DFT results

Al4Pt2RhRu (space group P4mm) by SOGGA11 -> density of states within about 0.2 eV of the Fermi energy 0.286 states/eV per atom
D022 Ni3W by LDA -> density of states within about 0.2 eV of the Fermi energy 0.685 states/eV per atom, avg. Fermi velocity vF 3.136 10⁵ m/s
AlPdTi (space group P63/mmc) by HSE06 -> density of states within about 0.2 eV of the Fermi energy 0.487 states/eV per atom
TiZr2WN2 (space group Amm2) by HSE06 -> density of states within about 0.2 eV of the Fermi energy 0.432 states/eV per atom
AlAgNi (space group Cmcm), constrained to the NiCuAl lattice by r2SCAN -> density of states within about 0.2 eV of the Fermi energy 0.246 states/eV per atom
ZrLaBa2O6 (space group C2/m), at a pressure of 8 GPa by SCAN+rVV10 -> density of states within about 0.2 eV of the Fermi energy 0.809 states/eV per atom
AlZnTi4N2 (space group P-6m2) by r2SCAN+D3(BJ)-ATM+SOC -> density of states within about 0.2 eV of the Fermi energy 0.399 states/eV per atom
HfCu4Zn (space group F-43m) by PBEsol+SOC -> density of states within about 0.2 eV of the Fermi energy 0.195 states/eV per atom
Ti3Ta3CN2 (space group P3m1) by HSE06 -> density of states within about 0.2 eV of the Fermi energy 0.244 states/eV per atom
Ca2Si3 (space group C2/m) by PBEsol (remark: doubtful) -> density of states within about 0.2 eV of the Fermi energy 0.434 states/eV per atom
Cd2Pt2Ba (space group I4/mmm), at a pressure of 3 GPa by r2SCAN -> density of states within about 0.2 eV of the Fermi energy 0.373 states/eV per atom
Pd2TiLa (space group P4/mmm) by LDA -> density of states within about 0.2 eV of the Fermi energy 0.920 states/eV per atom, avg. Fermi velocity vF 3.593 10⁵ m/s
InSc2YN (space group P4/mmm), uniaxial strain ε = +0.75% along [110] by PBEsol -> density of states within about 0.2 eV of the Fermi energy 0.459 states/eV per atom, energy difference ΔE with respect to the unstrained lattice 0.710 meV atom⁻¹, uniaxial stress (+ tensile, − compressive) 1.605 GPa
CuPtSc (space group Cmcm) by N12 -> density of states within about 0.2 eV of the Fermi energy 0.593 states/eV per atom
Mg3ZrRh4 (space group R-3m) by HSE06 -> density of states within about 0.2 eV of the Fermi energy 0.316 states/eV per atom
LuCaS2 (space group P4/mmm), constrained to the CaLaS2 lattice by r2SCAN -> density of states within about 0.2 eV of the Fermi energy 0.327 states/eV per atom, avg. Fermi velocity vF 7.110 10⁵ m/s
BiZr2Sb (space group R3m), uniaxial strain ε = -2.25% along [0001] by AM05 -> density of states within about 0.2 eV of the Fermi energy 0.304 states/eV per atom, avg. Fermi velocity vF 2.935 10⁵ m/s
Mo3Ta2 (space group Fmmm) by r2SCAN -> density of states within about 0.2 eV of the Fermi energy 0.552 states/eV per atom
ZnSnBaSb2 (space group Cmc21) by AM05 -> density of states within about 0.2 eV of the Fermi energy 0.108 states/eV per atom
GaHgS2 (space group I4/mcm) by PBEsol+D3 -> density of states within about 0.2 eV of the Fermi energy 0.302 states/eV per atom
Cu4RhNb (space group F-43m), at a pressure of 9 GPa by HSE06 -> density of states within about 0.2 eV of the Fermi energy 0.151 states/eV per atom
MgNbPt2 (space group P4/mmm) by r2SCAN (remark: doubtful) -> density of states within about 0.2 eV of the Fermi energy 0.389 states/eV per atom, avg. Fermi velocity vF 6.056 10⁵ m/s
InCuNi (space group Imma) by LDA -> density of states within about 0.2 eV of the Fermi energy 0.411 states/eV per atom
PtPdCu8 (space group P4/m), constrained to the Ir8PdPt lattice by LDA -> density of states within about 0.2 eV of the Fermi energy 0.425 states/eV per atom
GaPt3Ba2 (space group Pmm2) by HSE06 -> density of states within about 0.2 eV of the Fermi energy 0.371 states/eV per atom, G_Hill 23.88 GPa, E_Hill 64.00 GPa, Hill-averaged Poisson ratio 0.340, polycrystalline longitudinal elastic wave velocity vl 3.168 km/s, transverse wave speed cT in a polycrystalline solid 1.560 km/s
RhBaSiO6 (space group P312) by r2SCAN (remark: doubtful) -> density of states within about 0.2 eV of the Fermi energy 0.211 states/eV per atom, spin polarization ratio near the Fermi energy 56.36 %
L12 Rh3V, +2.4% [001] uniaxial strain, lateral dimensions fixed by LDA -> density of states within about 0.2 eV of the Fermi energy 0.610 states/eV per atom, avg. Fermi velocity vF 4.801 10⁵ m/s, energy difference ΔE with respect to the unstrained lattice 11.09 meV atom⁻¹, uniaxial stress (+ tensile, − compressive) 10.94 GPa
Zr2N (space group P-3m1) by HSE06 -> density of states within about 0.2 eV of the Fermi energy 0.626 states/eV per atom, avg. Fermi velocity vF 3.401 10⁵ m/s
BaMg2Pt (space group R3m) by PBEsol -> density of states within about 0.2 eV of the Fermi energy 0.616 states/eV per atom, avg. Fermi velocity vF 4.459 10⁵ m/s, G_Hill 11.80 GPa, E_Hill 32.12 GPa, C11 70.57 GPa, C12 43.85 GPa
PbSnGe2 (space group Pmc21), +1.6% (001) biaxial strain, out-of-plane dimension fixed by PBEsol -> density of states within about 0.2 eV of the Fermi energy 0.106 states/eV per atom, energy difference ΔE with respect to the unstrained lattice 5.438 meV atom⁻¹, direction-averaged in-plane stress σip (positive for tension) 1.746 GPa
Zr3AuZn2 (space group P4mm) by r2SCAN+D3(BJ)-ATM+SOC -> density of states within about 0.2 eV of the Fermi energy 0.416 states/eV per atom
GaCu6Hf (space group P4/mmm) by WC -> density of states within about 0.2 eV of the Fermi energy 0.519 states/eV per atom